## bare MgO(100), surface O atom (bonded to 4 Mg, and to Ta of the adsorbate; 0.7 Å above the adsorbate-free surface's top heavy atom) beside intact adsorbed TaCl5, coverage 0.71 per nm²
r2SCAN+rVV10 results
remark: a bond of the surface opens
d(O–Mg): 2.33 angstrom
O(surface)-Ta(adsorbate) bond distance: 1.93 angstrom